Computed values

low-density a-InGaZnO₄ (ρ = 5.24 g/cm³), Zn atom (bonded to 4 O; 3.39 Å from the defect) at interstitial H (charge -1; as H on metal; nearest metals Ga at 1.6 Å, Ga at 1.8 Å, Ga at 2.6 Å, Zn at 2.7 Å and Zn at 3.4 Å); DFT-r2SCAN (remark: such values missed their lab check; a learned potential made the glass; usually not the lowest form at this charge); C_Q (e²qQ/h) of ⁶⁷Zn -9.0 MHz; asymmetry parameter η of the electric field gradient tensor 0.39